Calculated properties

Q: What does HSE06 hybrid DFT give for orthorhombic ZrI2Br [#40]?
A: The computed direct gap E_g^dir is 0.84 eV.

Task: estimate the r2SCAN meta-GGA result for RbNaN4 [I41/amd].
Answer: mean Bader charge on rubidium atoms 0.82 e, mean Bader charge on sodium atoms 0.90 e and mean Bader charge on nitrogen atoms -0.43 e

Task: estimate the r2SCAN meta-GGA result for monoclinic Sn4Pt2Ba3 [#12].
Answer: nearest-neighbour Pt–Sn distance 2.63 Å, nearest-neighbour Ba–Pt distance 3.53 Å and nearest-neighbour Ba–Sn distance 3.54 Å

Task: estimate the r2SCAN+U result for triclinic Ni2ZnO4 [#1].
Answer: E_f -1.20 eV per atom

Q: What does r2SCAN meta-GGA give for BaMg3Pt [Pm-3m]?
A: The average Bader volume of Ba is 33.3 Å³, the average Bader volume of Mg is 12.0 Å³ and the average Bader volume of Pt is 67.3 Å³.

Task: estimate the r2SCAN meta-GGA result for ZrTi2Fe [P4/mmm].
Answer: position of the reflectivity dip 410 nm and reflectivity at the dip wavelength 53 %

Task: estimate the r2SCAN+U+rVV10 result for tetragonal FeAg2I4 [#121].
Answer: mean Bader charge on silver atoms 0.33 e, mean Bader charge on iron atoms 1.03 e and mean Bader charge on iodine atoms -0.42 e

Task: estimate the HSE06 hybrid DFT result for monoclinic ZnCl2.
Answer: computed energy band gap 5.58 eV

Q: What does r2SCAN meta-GGA give for orthorhombic ZnAg2Mg6 [#71]?
A: The nearest-neighbour Mg–Ag distance is 2.67 Å, the nearest-neighbour Ag–Zn distance is 2.81 Å and the nearest-neighbour Mg–Zn distance is 2.83 Å.

Q: What does r2SCAN meta-GGA give for cubic Zn2PtCr [#225]?
A: The real part of the dielectric constant at a wavelength of 633 nm is -2.2 and the imaginary dielectric function ε_2(633 nm) is 19.

Q: What does r2SCAN meta-GGA give for tetragonal AlGaZnTa [#119]?
A: The zz component of the Al electric-field-gradient tensor in its principal axis system is 4.71 ×10²¹ V/m², the EFG asymmetry (Al) is 0.00, the Al NQCC (absolute value) is 16.7 MHz and the Al NQR frequency ν_NQR (highest line) is 5.00 MHz.

Q: What does r2SCAN + SOC give for Sc3BO6 [Cmc21]?
A: The valence-band spin splitting is 0.00 meV and the spin-splitting energy ΔE (CB) is 0.00 meV.

Q: What does r2SCAN+rVV10 give for monoclinic Y6P2Te3Se [#12] (remark: metallic, and in good metals electrons carry most of the heat)?
A: The K/μ is 1.59, the speed of sound (longitudinal) is 4.99 km/s, the S-wave velocity V_S is 2.92 km/s, the mean sound velocity v_m is 3.24 km/s, the T_Debye is 326 K and the minimum lattice thermal conductivity κ_min is 0.69 W/m·K.

Q: What does r2SCAN meta-GGA give for hexagonal IrFe3Y2 [#194]?
A: The site-projected magnetic moment of Y is -0.39 μ_B, the site-projected magnetic moment of Fe is 2.83 μ_B and the site-projected magnetic moment of Ir is 0.47 μ_B.

Q: What does r2SCAN meta-GGA give for trigonal Au2AgMg3 [#164]?
A: The position of the reflectivity dip is 740 nm and the reflectivity at the dip wavelength is 78 %.

Task: estimate the r2SCAN meta-GGA result for Ca3Ni2Sn2 [Pbcm].
Answer: DOS at E_F with SOC 0.42 per eV per atom

Q: What does r2SCAN meta-GGA give for tetragonal Pd5NbAs [#123]?
A: The average Bader volume of Nb is 13.1 Å³, the average Bader volume of Pd is 16.7 Å³ and the average Bader volume of As is 15.6 Å³.

Task: estimate the r2SCAN meta-GGA result for tetragonal Sn3InPd4Ca2 [#115].
Answer: mean atomic volume 22.2 Å^3/atom

Task: estimate the r2SCAN meta-GGA result for hexagonal Co6TbGe6 [#191].
Answer: total magnetization excluding 4f moments 0.00 μB per formula unit

Task: estimate the r2SCAN meta-GGA result for monoclinic LaCaSr2O4 [#10].
Answer: visible light transmission (VLT) through a 10 nm film 94 %, spectral extent of optical hyperbolicity 0.00 eV and average interband ε₂ between 800 and 2500 nm 0.73

Q: What does r2SCAN+U give for tavorite VPO4F?
A: The T_Curie is 7.7 K, the mean-field critical temperature is 13 K, the Θ_CW is 13 K, the spin-wave bandwidth is 12 meV, the spin-wave stiffness constant D is 15 meV Å² and the exchange stiffness is 0.08 pJ/m.

Task: estimate the r2SCAN+rVV10 shifted to the HSE06 gap result for triclinic AuBiTl2Cl6 [#1].
Answer: 589 nm refractive index along an indicatrix axis inclined at 47° to b 2.17, index of refraction at 589 nm along a principal axis tilted 17° from a 2.19 and refractive index at 589 nm for light polarized nearly perpendicular to the ab plane 2.27

Q: What does r2SCAN+rVV10 give for FeTaSe2 [P21/c]?
A: The mean atomic volume is 20.1 Å^3/atom.

Task: estimate the r2SCAN+U result for monoclinic NaFeSe2O8 [#12].
Answer: band-gap shift per unit pressure 8.2 meV/GPa, computed band gap volume deformation potential -0.26 eV, computed volume deformation potential of the minimum direct band gap -0.25 eV, d ln μ/d ln V of the magnetic moment μ 0.00 and B 31.3 GPa